DFT results

monoclinic HfO2 in P21/c, Sc on Hf's site next to a vacancy of O, charge 0, spin 1/2, on the O site with 3 Hf at a mean 2.08 Å, about C1 symmetry, nucleus: O with 2 Hf at 2.02 to 2.04 Å and 1 Sc at 2.12 Å, 3.65 Å from the atom with the most spin by r²SCAN on HSE06 geometries (remark: in a test radical the isotropic part was over 25% off the all-electron value) -> isotropic ¹⁷O hyperfine coupling a -10.4 MHz, axial ¹⁷O hyperfine coupling b (A∥ = a + 2b) -2.76 MHz